First-principles data

[ωB97M-V//r²SCAN+rVV10] α-cristobalite SiO2(101) with 4.9 single silanols per nm², reaction Hf-O-H* + HfCl4 → Hf-O-HfCl3* + HCl (next cycle's ligand exchange; following O-H* + HfCl4 → O-HfCl3* + HCl and then O-HfCl3* + H2O → O-HfCl2(OH)* + HCl and then O-HfCl2(OH)* + H2O → O-HfCl(OH)2* + HCl and then O-HfCl(OH)2* + H2O → O-Hf(OH)3* + HCl; the grafted Hf is bonded to one O and one OH of the surface), 1.63 nm² cell (remark: r2SCAN+rVV10 missed its lab check on barriers; a lower path may exist): activation barrier (from the adsorbed state) = 1.39 eV, transition-state energy (relative to the separated reactants) = -0.75 eV, reverse barrier (from the adsorbed products) = 0.16 eV, overall barrier (largest rise from any state to a later one, desorption included) = 1.39 eV